Task: estimate the LAK on r2SCAN geometries result for an In atom (bonded to 6 O; 3.66 Å from the defect) at an O vacancy (charge 0; the missing O was bonded to 2 Ga and 1 Zn; nearest metals Ga at 2.3 Å, Zn at 2.7 Å, Ga at 3.1 Å, Ga at 3.2 Å and Zn at 3.5 Å) in amorphous InGaZnO4 (remark: such values missed their lab check, which had only other elements; a learned potential made the glass; includes a lasting rearrangement of the glass).
Answer: ¹¹⁵In nuclear quadrupole coupling constant (C_Q) 170 MHz